Simulation summary

Calculations on BaRuRhP2 (I-4m2) with HSE06 hybrid DFT (remark: without LO-TO splitting) yield a top zone-centre optical mode of 414 1/cm.
With DFT (PBEsol), we obtain for NbLuSe4 (C2/c, monoclinic) (remark: without LO-TO splitting) a top zone-centre optical mode of 277 1/cm.
Calculations on PtMn2W (P4/mmm, tetragonal) with DFT (PBEsol) (remark: without LO-TO splitting) yield a top zone-centre optical mode of 267 1/cm.
With DFT (PBEsol), we obtain for PdSrP (I41md, tetragonal) (-1% strain applied along the [100] axis) (remark: without LO-TO splitting) a top zone-centre optical mode of 314 1/cm.
With r2SCAN+D3(BJ), we obtain for Bi2TlO4F (C2/m) (on the lattice of Bi2InO4F) (remark: without LO-TO splitting) a top zone-centre optical mode of 512 1/cm.
Calculations on Li2Na2Cs4TeSe3 (Fmm2, orthorhombic) (P = 6 GPa) with PET-OMat-S (machine-learned potential) (remark: without LO-TO splitting) yield a top zone-centre optical mode of 341 1/cm.
With r2SCAN+rVV10, we obtain for ordered ZrS1.5Te0.5 (P3m1, trigonal) (remark: without LO-TO splitting) a top zone-centre optical mode of 331 1/cm.
Calculations on NiMoSi2 (P4/nmm, tetragonal) with DFT (PBEsol) (remark: without LO-TO splitting) yield a top zone-centre optical mode of 457 1/cm.